Calculated properties

PBEsol ΔSCF on r2SCAN+rVV10 geometries predicts that an F atom (in CF; bonded to C) of reacted CF2 (split into CF (on Al and O) and F (on Al)) on amorphous Al₂O₃ surface at a coverage of 7.2 F atoms per nm² (coverage 0.90 per nm²) (remark: its lab check passed, but had no case like this; one small patch, and a learned potential made the glass; the surface is metastable, as it has a lower form; other products may be lower) has a core-level F 1s binding energy (from the vacuum level of the adsorbate-free surface, calibrated to one measured line) of 693.82 eV.
transition-state theory on RPBE//r2SCAN+rVV10 predicts that the reaction O-La(C5H5)2* + O3 → O-La(C5H5)(C5H5O3)* (oxidant's insertion; following O-H* + LaCp3 → O-La(C5H5)2* + CpH; the grafted La is bonded to two O and two OH of the surface) on SiO₂(101) surface (α-cristobalite) bearing 4.9 OH/nm² as single silanols (1.63 nm² cell) (remark: not checked against measurements; one determinant describes ozone poorly; other bonds change too; this method's largest rise lies between other states) has a log10 of the rate of crossing the barrier in s⁻¹ (from the gas at 1 Torr, per free site, 100 °C) of -2.2, a log10 of the rate of crossing the barrier in s⁻¹ (from the gas at 1 Torr, per free site, 200 °C) of -1.5, a log10 of the rate of crossing the barrier in s⁻¹ (from the gas at 1 Torr, per free site, 300 °C) of -1.0 and a log10 of the rate of crossing the barrier in s⁻¹ (from the gas at 1 Torr, per free site, 400 °C) of -0.6.
r2SCAN+rVV10 predicts that the reaction Ni* + 2 HCl(g) + 2 PMe3(g) → Ni vacancy holding 2 H + NiCl2(PMe3)2(g) at a top Ni atom (originally bonded to 5 O) on bare NiO(100) (1.38 nm² cell) (remark: not checked against measurements; another spin state is close in energy) has an overall reaction energy per atom removed of -2.69 eV.
r2SCAN with HSE06 band edges predicts that Al on Pb's site in PbZrO3 (Pbam) (on the 4h site with 8 O neighbours at a mean 2.73 Å, in the growth that favours it most, with chemical potentials relative to the elements of -4.53 eV for Al and 0 eV for Pb) (remark: not checked against measurements) has a formation energy with Fermi level at valence band top (charge -1) of 6.71 eV.
DD-PBE0 on HSE06 geometries predicts that the N(B)-Hᵢ associate in h-boron nitride (at the measured lattice, charge 0, spin 1/2, about Cs symmetry, nucleus: B with 3 N at 1.45 to 1.48 Å, 2.51 Å from the atom with the most spin, mean of 2 alike) has an isotropic ¹¹B hyperfine coupling a of 9.23 MHz, an axial ¹¹B hyperfine coupling b (A∥ = a + 2b) of 2.59 MHz, a quadrupole coupling eQVzz/h of ¹¹B of 3.48 MHz and a net spin on the atom (in its Voronoi cell) of 0.035 electrons.
PBE0-D3(BJ) on r2SCAN+rVV10 geometries gives the reaction Zn-O + H2S → Zn-SH + H-O of one molecule with one Zn-O bond in amorphous InGaZnO₄ network (at one 1.92 Å bond picked as typical, with the attacked Zn bonded to 4 O, and the leaving O to 1 Ga, 1 Zn and 1 In at angles of 110° and 113° to the bond) (remark: a learned potential made the glass) a calculated gap of the cell at Γ (before the molecule comes) of 3.24 eV, a calculated gap of the cell at Γ (with the molecule beside it, before it reacts) of 2.68 eV, a calculated gap of the cell at Γ (at the transition state) of 2.62 eV and a calculated gap of the cell at Γ (in the product) of 3.24 eV.
rev-vdW-DF2 predicts that the band of the symmetric stretch of H bonded to Hf and Si (mixed with the antisymmetric stretch of H bonded to Hf and Si; 2 modes per cell) at the reacting site after the step O-H* + SiH3(NSi2H6) → O-SiH3* + disilazane on (1̄11) facet of monoclinic HfO₂ hydroxylated to 2.3 terminal and 2.3 bridging OH sites per nm² (1.3 nm² cell) (remark: not checked against measurements; the product may have lower forms) has an infrared intensity (per cell, field normal to the surface) of 98 km/mol.
r2SCAN+rVV10 gives Ce-substituted wurtzite ZnO (cation-site fraction 4.17%) with compensating cation vacancies (cation-site fraction 4.17%) (stress-free, one quasi-random Zn44Ce2O48 cell, lowest unconstrained path found for polarization reversal in 48 formula units) a volume per cation site (at the transition state) of 23.98 Å³, a c/a ratio (at the transition state) of 1.634 and a calculated band gap (at the transition state) of 1.33 eV.
ωB97M-V/SMD//B3LYP-D4 gives the aqueous cleavage of the Si-Si bond of SiH2(SiH3)-SiH3 (a cluster model of silicon) by F⁻ (no further explicit waters, etchant at 1 mol/L, associative path) (remark: this method missed its lab check; no saddle was found, so a constrained structure stands in for it; with so few waters the separated reactants lie too high, so the etchant seems too reactive) an electronic energy of the first transition state relative to the separated reactants (Si-F forms) of -28.7 kJ/mol and an electronic energy of the second transition state relative to the separated reactants (Si-Si breaks) of 3.9 kJ/mol.
harmonic transition-state theory on r2SCAN+rVV10//rev-vdW-DF2 gives HCHO* → HCO* + H* on ethylbenzene-precovered Ru(0001) (1.3 molecules/nm²) (1.59 nm² cell, PhEt: ethylbenzene) (remark: the same calculation in rev-vdW-DF2 missed its lab check on clean surfaces' barriers; any barrier to entering the layer is left out) a log10 of the reaction probability per collision from the gas (300 °C, if the layer doesn't block it) of 0.0.
HSE06 ΔSCF on r2SCAN geometries gives an O atom (of a hydroxyl; neighbours In at 2.20 Å (which has 6 O), In at 2.26 Å (3 O), In at 2.44 Å (6 O); H at 0.973 Å; 0.97 Å from the defect) at interstitial H (charge -1; as a hydroxyl; nearest metals In at 2.6 Å, In at 2.7 Å, In at 2.8 Å, In at 3.5 Å and In at 3.6 Å) in amorphous form of In₂O₃ (remark: a learned potential made the glass; the structure isn't a minimum in HSE06; it may ionize in a larger cell; metals trap two of the electrons, and in HSE06 such forms are almost never as stable as charge +1; includes a lasting rearrangement of the glass; without the cell's charged background, about 0.2 eV higher per unit of positive charge) a core-level O 1s binding-energy shift (relative to its element's mean in the defect-free film) of 1.91 eV.
r2SCAN+rVV10 gives a top Mg atom (originally bonded to 3 O and 3 F) carrying 1 CH3 (the surface has 1 F fewer) on fluorinated MgO(111), with 13.1 F per nm² (1.22 nm² cell) a Bader charge of the Mg atom of 1.75 e, a total Bader charge of the ligands of -0.80 e, an outward displacement of the Mg atom of 0.02 Å, a length of the Mg atom's shortest bond to the surface of 1.98 Å and a number of the Mg atom's remaining bonds to the surface of 5.